Computed values

compound; symmetry; system; functional; remark; result
CaTaIr; P4/nmm; on the lattice of CaHfIr; HSE03+SOC; -; density of states N(E) averaged over approximately EF ± 0.2 eV 0.626 states/eV per atom
GeSe; I4/mmm; at 2 GPa; TM; -; "density of states N(E) averaged over approximately EF ± 0.2 eV 0.159 states/eV per atom; mean Fermi speed 6.070 10⁵ m/s"
Nb2MoRu4Cu; P4/mmm; -; HSE06; -; density of states N(E) averaged over approximately EF ± 0.2 eV 0.370 states/eV per atom
CaCu2GaSi; I4mm; on the lattice of CaRh2GaSi; rMS-RPBEl; -; density of states N(E) averaged over approximately EF ± 0.2 eV 0.413 states/eV per atom
intermetallic ScNi₂Al; P6₃/mmc, #194; -; PBEsol; -; "density of states N(E) averaged over approximately EF ± 0.2 eV 0.770 states/eV per atom; GH 47.48 GPa; VRH Young's modulus 127.1 GPa; single-crystal elastic constant C11 204.8 GPa; single-crystal elastic constant C12 110.3 GPa; single-crystal elastic constant C13 93.29 GPa"
calcium copper aluminum sulfide (CaCu₂AlS₄); I-42m, #121; on the lattice of CaAg2AlS4; HSEsol+SOC; doubtful: the average over energy may be far from the value at the Fermi level itself, and can even change the other way; density of states N(E) averaged over approximately EF ± 0.2 eV 0.304 states/eV per atom
AgCu2I4; P-42m; -1.2% biaxial strain in the (001) plane; r2SCAN; doubtful: the average over energy may be far from the value at the Fermi level itself, and can even change the other way; density of states N(E) averaged over approximately EF ± 0.2 eV 0.766 states/eV per atom
intermetallic Ti₃Ir₂CoAl₃; P-62m, #189; -; PBEsol; -; "density of states N(E) averaged over approximately EF ± 0.2 eV 0.520 states/eV per atom; spin polarization P close to the Fermi level 19.63 %; GH 76.38 GPa; VRH Young's modulus 201.2 GPa; single-crystal elastic constant C11 298.8 GPa; single-crystal elastic constant C12 155.3 GPa"
copper manganese selenide (Cu₄MnSe₄); I-42m, #121; at 16 GPa; r2SCAN; -; "density of states N(E) averaged over approximately EF ± 0.2 eV 0.364 states/eV per atom; spin polarization P close to the Fermi level 46.73 %; maximum spin magnetic moment on a single atom 3.625 Bohr magnetons"
lithium cobalt phosphide (LiCo₂P₂); I4/mmm, #139; on the lattice of MgCo2P2; LDA; -; density of states N(E) averaged over approximately EF ± 0.2 eV 0.580 states/eV per atom
yttrium gold silicide (YAu₂Si₂); I4/mmm, #139; +4.5% shear strain between [110] and [001]; PBEsol; -; "density of states N(E) averaged over approximately EF ± 0.2 eV 0.236 states/eV per atom; E_strained − E_unstrained 7.474 meV/atom; stress in shear 2.945 GPa"
intermetallic W₅Ag; Cmmm, #65; +2% biaxial strain in the (001) plane, other dimensions held; r2SCAN; -; "density of states N(E) averaged over approximately EF ± 0.2 eV 0.831 states/eV per atom; E_strained − E_unstrained 24.32 meV/atom; direction-averaged in-plane stress σip (positive for tension) 11.36 GPa"
V3Cu2; I4/mmm; at 3 GPa; AM05; -; density of states N(E) averaged over approximately EF ± 0.2 eV 0.719 states/eV per atom
IrAgCu2; P2/m; -; MS0; -; "density of states N(E) averaged over approximately EF ± 0.2 eV 0.706 states/eV per atom; mean Fermi speed 3.808 10⁵ m/s"
Ti3Ni2Zn3; P-62m; -; HSE06; -; density of states N(E) averaged over approximately EF ± 0.2 eV 0.571 states/eV per atom
intermetallic Ni₂AuPb; Fm-3m, #225; -; PBEsol; -; "density of states N(E) averaged over approximately EF ± 0.2 eV 0.623 states/eV per atom; mean Fermi speed 5.656 10⁵ m/s; GH 31.78 GPa; VRH Young's modulus 89.06 GPa; single-crystal elastic constant C11 165.9 GPa; single-crystal elastic constant C12 142.8 GPa"